Simulation summary

Crystal  Symmetry  Case  Method  Calculated band gap [eV]
Ag3SbSe3  R3c  in the Ag3SbS3 lattice  HISS+SOC  1.20